DFT results

CClOF₃ [Cm, no. 8] was studied in HSE, where its computed energy gap equals 5.22 eV. Within r2SCAN+rVV10, BiSeBr [Pnma, no. 62] is found to have a computed energy gap of 1.87 eV. Experimentally, it has an optical gap of 1.5 eV (light polarised E parallel to c). Mg2Al2Se5 [P-3m1] was studied in rev-vdW-DF2, where its computed energy gap equals 1.12 eV. ThPaPt₂ [P2₁/m, no. 11] was studied in r²SCAN, where its computed energy gap equals 0.00 eV. Within HSE, full-Heusler Na₂TlSb is found to have a computed energy gap of 0.78 eV. Within GGA-PBEsol, BaMgGa [P4/nmm] is found to have a computed energy gap of 0.00 eV. Within HSE, TlPbF3 [R3c] is found to have a computed energy gap of 4.72 eV. NaSbO₃ [Pm3̄m, no. 221] was studied in HSE, where its computed energy gap equals 1.37 eV. When NaSbO3 (ilmenite, R-3) is measured, the band gap is 3.6 eV. Within HSE, CsCuO [Cmcm, no. 63] is found to have a computed energy gap of 2.20 eV. Within DD-RSH-CAM with spin-orbit coupling, K₂TlCl₃ [P4/mmm, no. 123] is found to have a computed energy gap of 5.46 eV. Li2BiO2(OH) [Pm] was studied in HSE, where its computed energy gap equals 2.20 eV. Sr₂LaP₂ [P3̄m1, no. 164] was studied in optB86b-vdW, where its computed energy gap equals 0.00 eV. Cd₂P₂Se₆ [R3̄, no. 148] was studied in HSE, where its computed energy gap equals 2.15 eV. As measured, it has a band gap of 2.28 eV (rhombohedral). Within GW (G₀W₀@r2SCAN), ScZr₂O₅Br [P2₁/m, no. 11] is found to have a computed energy gap of 4.92 eV. Within HSE, K₂SrZnBi₂ [I4̄m2, no. 119] is found to have a computed energy gap of 0.24 eV. Hg₂GeSe₄ [I4̄, no. 82] was studied in an optimally tuned hybrid with spin-orbit coupling, where its computed energy gap equals 1.21 eV. In the lab, it shows a band gap of 1.17 eV (low-temperature tetragonal).